Simulation summary

compound & symmetry & case & functional & elastic strain energy [meV/atom] & ⟨σ∥⟩ (tension positive) [GPa] \\
\hline
Mo2Se3Te & Pmm2 & -2.25% (010) biaxial strain & MACE-MPA-0+D3(BJ) (machine-learned potential) & 12.46 & -4.306 \\
Si2GeO6 & C222 & -3% (100) biaxial strain & PBEsol & 13.56 & -4.687 \\